Computed values

compound  symmetry  theory  result
AlZn3Rh4  P4/mmm  r²SCAN  ρλ figure of merit along the worst transport axis 14.0 ×10⁻¹⁶ Ω m²
Ni2Sr3Ge4  C2/m  r²SCAN  average volume per atom 23 Å^3/atom